Calculated properties

An O atom (bonded to 1 In and 3 Ga; 3.86 Å from the defect) at interstitial H (charge -1; as a hydroxyl; nearest metals Ga at 2.5 Å, Zn at 2.7 Å, In at 2.8 Å, In at 3.1 Å and In at 3.1 Å) in amorphous InGaZnO4 of low density (4.75 g/cm³) was studied in r²SCAN (remark: not checked against measurements; a learned potential made the glass; metals trap two of the electrons, and in HSE06 such forms are almost never as stable as charge +1; includes a lasting rearrangement of the glass; without the cell's charged background, about 0.2 eV higher per unit of positive charge; with the core hole its sign may differ), where its initial-state O 1s core-level shift (CLS) from the mean O binding energy in the defect-free film equals 0.75 eV and its initial-state ΔBE(O 1s) vs. the same atom without the defect equals -0.03 eV.